DFT results

r2SCAN+SOC gives face-centered cubic tin (remark: doubtful: it includes the strain energy of another functional's geometry) an energy relative to the β-tin structure of 119.3 meV/atom.
PET-OMat-S (machine-learned potential) gives Si (I4/mmm) an energy relative to the β-tin structure of 170.9 meV/atom.